Computed values

With PET-OMat-S+D3(BJ) (machine-learned potential), we obtain for SnSSe in P3m1 (P3m1 chemical order, 10% hetero-pairs) a formation energy per atom of -0.45 eV atom⁻¹.
With r2SCAN, we obtain for Ge7Si in Amm2 a formation energy per atom of 0.01 eV atom⁻¹.
Calculations on the Mo-Al compound MoAl2 in Fm-3m with PBEsol yield a formation energy per atom of 0.50 eV atom⁻¹.
Calculations on the Lu-Ir-Cu-Zn compound Lu4IrCuZn2 in R-3m with r2SCAN yield a formation energy per atom of -0.56 eV atom⁻¹.